DFT results

Compound & Symmetry & System & Functional & Remark & Result \\
\hline
α-cristobalite SiO2(101) with 4.9 single silanols per nm² & - & band of the antisymmetric C-H stretch of CH3 bonded to Si (4 modes per cell) at the reacting site after the step O-H* + SiMe3(OMe) → O-SiMe2(OMe)* + CH4, 1.6 nm² cell & GGA-PBEsol & not checked against measurements; the product may have lower forms; rough, from few k-points & integrated IR absorption intensity per cell, summed over both in-plane polarisations 11 km/mol \\
Ga-Zn-O in the amorphous phase (Ga:Zn at. ratio 5:1) & - & O atom (neighbours Ga at 1.80 Å (which has 4 O), Zn at 1.92 Å (4 O), Ga at 1.93 Å (5 O)), non-defective cell, melt-quench realization 6, spectrum broadened by 1 eV, photon energies calibrated using the experimental ZnO peak & r2SCAN with half a core hole & such values missed their lab check; a learned potential made the glass & X-ray absorption onset E_onset at the O K edge (0.25 Mb criterion) 532.89 eV; O K-edge XAS intensity-weighted average energy (IWAE, 528–548 eV) 539.47 eV; photon energy of the 1st of 2 absorption maxima at the oxygen K edge 536.8 eV; absorption peak position E_peak at the O K edge (peak 2 of 2) 543.7 eV \\
Si (silicon) & - & indium on a lattice site paired with aluminum on a lattice site, M_tot = 0 μ_B at q = 0, M_tot = 1 μ_B at q = -1 & DD-r2SCAN & - & ΔQ (0/-1) 1.79 amu^½ Å; maximum displacement of any atom between the q = 0 and q = -1 geometries 0.15 angstrom \\
Sb at the Σ3 (111)[1-10] symmetric tilt grain boundary of bcc Mo & - & one impurity atom per 0.69 nm² & RPBE & only its sign in r2SCAN was checked against measurements & Rice-Wang ΔW_sep per solute, most favorable free-surface site on either side of the fracture (< 0 embrittling) -1.98 eV \\
amorphous InGaZnO4 cooled from the melt at 270 K/ps & - & Zn atom (bonded to 4 O; 3.82 Å from the defect) at two interstitial H from a split H2 (charge 0; as one H on metal and a hydroxyl; the metals nearest to either H are Zn at 1.7 Å, In at 2.1 Å, Zn at 2.5 Å, Zn at 2.5 Å and In at 2.7 Å) & r²SCAN & not checked against measurements; a learned potential made the glass; with the core hole its sign may differ & initial-state Zn 1s core-level shift (CLS) from the mean Zn binding energy in the defect-free film 0.04 eV; initial-state Zn 1s core-level binding energy shift relative to the same atom in the defect-free structure 0.02 eV \\
zinc-blende GaAs & F-43m & N on As's site next to Sn on Ga's site, charge 0, spin 1/2, about C3v symmetry, nucleus: As with 3 Ga at 2.45 to 2.46 Å and 1 Sn at 2.67 Å, 4.31 Å from the atom with the most spin, mean of 3 alike & PBEsol on HSE06 geometries & a mean over unlike nuclei or directions; the isotropic part lacks core polarization; in a test radical the isotropic part was over 25% off the all-electron value & ⁷⁵As isotropic hyperfine coupling constant a_iso 104 MHz; axial component T of the As-75 hyperfine tensor (A∥ = a_iso + 2T) 21.5 MHz \\
β-silicon carbide & - & platinum substitutional on silicon, M_tot = 0 μ_B at q = +2, M_tot = 1 μ_B at q = +1 & r²SCAN & the same atoms are lower as another defect & ΔQ (+2/+1) 0.70 amu^½ Å; maximum displacement of any atom between the q = +2 and q = +1 geometries 0.05 angstrom \\
otherwise clean AlN(10-10) surface & - & reaction SiH3* → SiH2* + H* (decomposition of an adsorbed fragment; the group's H moves to a surface Al atom that is three or more bonds from its site, and its Si atom bonds to a surface N atom that is two bonds from its site) at two bonded surface atoms (Al-H and N-SiH3), computational cell spanning 1.23 nm^2 & HSE06-D3(BJ)//r2SCAN+rVV10 & r2SCAN+rVV10 missed its lab check on barriers & activation energy 1.28 eV; activation energy of the backward reaction 0.35 eV \\
the reaction CH3NHCH2CH2N(CH3)CH3* → CH3N(CH3)CH2CH2NCH3* + H* on Al-terminated Ni2Al3(10-11) & - & - & harmonic transition-state theory on RPBE//rev-vdW-DF2 & - & log10(k_1/s⁻¹), forward step, T = 200 °C 7.2; log10(k_1/s⁻¹), forward step, T = 300 °C 8.2; log10(k_1/s⁻¹), forward step, T = 400 °C 9.0; log10 of the backward rate constant in site⁻¹ s⁻¹ at 300 °C and unit coverages 0.7; reactive sticking coefficient at 300 °C (log10) -7.9 \\
bare β-Si3N4(0001) & - & C atom (bonded to H, 2 C and Mg) of adsorbed MgCp2 (with a ligand detached from its metal), coverage 0.67 per nm² & r2SCAN on r2SCAN+rVV10 geometries & the surface is metastable, as it has a lower form; partly dissociated, with a bond stretched by over 18%; at best metastable, as a reacted form is lower; less sure, as electrons probably drifted into a level that the hole pulls down & final-state partial charge on C from Bader analysis, including the charge of the core hole -1.30 e; extra electrons in the adsorbate's Bader volumes with the core hole relative to the ground state (overestimate of charge transfer) 0.20 \\
HfZrO4 (HZO) & Pc & hydrogen in an interstitial position paired with a tungsten substitutional on hafnium, polar orthorhombic phase, Hf and Zr in alternate (001) planes, charge -2, spin 1/2, about C1 symmetry, nucleus: O with 2 Zr at 2.11 to 2.26 Å, 1 Hf at 2.27 Å and 1 W at 2.29 Å, 2.29 Å from the atom with the most spin & DD-PBE0 on HSE06 geometries & - & isotropic hyperfine interaction with the oxygen-17 nucleus -7.88 MHz; ¹⁷O anisotropic HFCC A_aniso (A∥ = A_iso + 2A_aniso) -2.53 MHz; ¹⁷O quadrupole coupling constant -1.65 MHz; Voronoi spin population of the atom 0.024 electrons \\
NbC (niobium carbide) & Fm-3m & zinc diffusing by the vacancy mechanism, on the C sublattice, in a pair with one C vacancy & RPBE on r2SCAN geometries & not checked against measurements; the ideal crystal is unstable in this method & solute–vacancy binding energy (positive = attractive) -0.06 eV \\
oxidative reaction of CH3C(O)OOH with the Ge–Ge linkage of Ge(OH)F2–GeH3 (a molecular model of germanium) in aqueous medium & - & 1 M etchant, +3 explicit H2O, multi-step oxidation & r2SCAN-D4/SMD//B3LYP-D4 & this method missed its lab check; in ωB97M-V/SMD it lies below a neighboring minimum, so is no barrier from that side & G_rel of the 2nd TS (H transfer, 25 °C, reference: reactants at infinite separation) 35.3 kJ/mol \\
SiH4 adsorbed on Ru/Si-terminated CsCl-type RuSi(110) precovered with 7.2 Cl per nm² & - & periodic surface cell of 0.97 square nanometres & rev-vdW-DF2 & the surface itself rearranges; the layer rearranges into a higher form than its reference, and a lower one may exist & shortest Si-Ru distance (adsorbate Si, surface Ru) 2.51 angstrom; shortest H-Ru distance (adsorbate H, surface Ru) 1.69 angstrom; length of the longest Si-H bond within the adsorbed species 1.76 angstrom \\
rutile tin dioxide & P42/mnm & rhodium substitutional on tin, charge 0, spin 1/2, about D2h symmetry & DD-PBE0 on HSE06 geometries & - & total spin population on the O atoms 0.29 electrons; total spin population on the Rh atoms 0.72 electrons; total spin population on the Sn atoms -0.01 electrons \\
o-hafnium oxide & Pca21 & scandium substitutional on hafnium paired with an aluminum substitutional on hafnium, charge -1, spin 1/2, about C1 symmetry, nucleus: O with 1 Al at 1.91 Å, 1 Hf at 2.29 Å and 1 Sc at 2.57 Å, with the most spin & HSE06 & this charge is never the stable one; the electron may be partly the host's own & oxygen-17 hyperfine interaction tensor eigenvalue closest to zero 68.3 MHz; ¹⁷O HFC principal value A_ii (second largest in magnitude) 68.5 MHz; ¹⁷O A-tensor eigenvalue of largest magnitude -283 MHz; core contribution to the ¹⁷O Fermi contact term 100 MHz \\